At the rev-vdW-DF2//r2SCAN+rVV10 level, the reaction [C5H7O2]* + MoO2Cl2 → Cl* + [C5H7O2]MoO2Cl* at a full inhibitor layer of acetylacetone (enol) (bound by Hacac + OH* → C5H7O2* + H2O; 3.6 per nm²) on amorphous Al2O3 with 7.2 OH per nm² (1.11 nm² cell) (remark: not checked against measurements; from a constrained structure, not a true saddle; one patch of a glass that a learned potential made; the slab has a lower form) shows a ΔE‡ relative to the separated reactants of 0.97 eV and an activation energy from the adsorbed state of 1.32 eV. According to r2SCAN+rVV10, the reaction [CHO2]* + HfCl4 → Cl* + [CHO2]HfCl3* at a full inhibitor layer of HCOOH (bound by HCOOH → CHO2* + ½ H2; 7.6 per nm²) on clean (0001) facet of Ru (1.57 nm² cell) (remark: not checked against measurements; the top may be a constrained point on the way into the layer) has a ΔE‡ relative to the separated reactants of -0.40 eV. According to rev-vdW-DF2//r2SCAN+rVV10, the reaction O-H* + HfCp(NMe2)3 → O-Hf(C5H5)(NMe2)2* + HNMe2 (HfCp(NMe2)3 = (cyclopentadienyl)tris(dimethylamido)hafnium) at a full inhibitor layer of acetic acid (bound by AcOH + OH* → C2H3O2* + H2O; 6.7 per nm²), less one molecule per cell, on amorphous HfO<sub>2</sub> film surface with an areal OH density of 6.7/nm² (1.19 nm² cell) (remark: not checked against measurements; a surface atom is drawn up, over an unknown barrier; from a constrained structure, not a true saddle; one patch of a glass that a learned potential made; the top may be a constrained point on the way into the layer) has a ΔE‡ relative to the separated reactants of 1.82 eV and a transition-state destabilization by the inhibitor (positive if raised), inhibited minus uninhibited surface at their respective best sites of 3.22 eV. According to r2SCAN+rVV10, the reaction O-H* + Ru(PhEt)(Et-chd) → O-Ru(PhEt)(Et-chd·H)* (Ru(PhEt)(Et-chd) = (1-ethyl-1,4-cyclohexadiene)(ethylbenzene)ruthenium) at a full inhibitor layer of acetic acid (bound by AcOH + OH* → C2H3O2* + H2O; 3.4 per nm²), less one molecule per cell, on amorphous SiO2 with 4.1 OH per nm² (1.45 nm² cell) (remark: not checked against measurements; a spectator ligand has slipped on or left its metal; an unconfirmed saddle; one patch of a glass that a learned potential made; the slab has a lower form) has a ΔE‡ relative to the separated reactants of 0.91 eV and a transition-state destabilization by the inhibitor (positive if raised), inhibited minus uninhibited surface at their respective best sites of 1.71 eV. According to rev-vdW-DF2//r2SCAN+rVV10, the reaction [C6H5N]H* + MoCp2H2 → [C6H5N]MoH(C5H5)2* + H2 (MoCp2H2 = bis(cyclopentadienyl)dihydridomolybdenum) at a full inhibitor layer of aniline (bound by aniline → C6H6N* + ½ H2; 4.5 per nm²), less one molecule per cell, on bare TiN(100) slab (1.78 nm² cell) (remark: not checked against measurements; a higher saddle may lie on the way; a spectator ligand has slipped on or left its metal; an unconfirmed saddle) has a ΔE‡ relative to the separated reactants of 3.28 eV and an activation energy from the adsorbed state of 3.67 eV. At the rev-vdW-DF2//r2SCAN+rVV10 level, the reaction Hf(MeCp)2Me(OMe) → Hf(MeCp)2(OMe)* + Me* (Hf(MeCp)2Me(OMe) = methoxo(methyl)bis(methylcyclopentadienyl)hafnium) at a full inhibitor layer of butylphosphonic acid (bound by BuPO3H2 → PC4H10O3* + ½ H2; 5.4 per nm²) on clean (110) facet of W (1.48 nm² cell) (remark: not checked against measurements; a surface atom is drawn up, over an unknown barrier; from a constrained structure, not a true saddle; its electronic state is in doubt; the inhibitors move aside, over an unknown barrier) shows a ΔE‡ relative to the separated reactants of 11.59 eV, an activation energy from the adsorbed state of 12.14 eV and a transition-state destabilization by the inhibitor (positive if raised), inhibited minus uninhibited surface at their respective best sites of 14.13 eV. At the optB88-vdW//r2SCAN+rVV10 level, the reaction N-H* + Si2Cl6 → N-SiCl3* + SiHCl3 on amorphous Si3N4 with 4.3 NH2 and 4.3 NH per nm² (1.16 nm² cell) (remark: r2SCAN+rVV10 missed its lab check on barriers; a higher saddle may lie on the way; its edge-sharing tetrahedra may be unusually reactive; one patch of a glass that a learned potential made; the slab has a lower form) shows a ΔE‡ relative to the separated reactants of -0.62 eV. At the r2SCAN+rVV10 level, the reaction Hf(NMe2)4 → C8H23HfN4* + H* (by C-H scission; Hf(NMe2)4 = tetrakis(dimethylamido)hafnium) at a full inhibitor layer of 1,2,4-triazole (bound by triazole → C2H2N3* + ½ H2; 5.4 per nm²), less one molecule per cell, on clean (111) facet of Cu (1.48 nm² cell) (remark: not checked against measurements; the inhibitors move aside, over an unknown barrier) shows a ΔE‡ relative to the separated reactants of -1.05 eV, an activation energy from the adsorbed state of 0.53 eV and a ΔE, separated reactants → adsorbed products of -2.04 eV.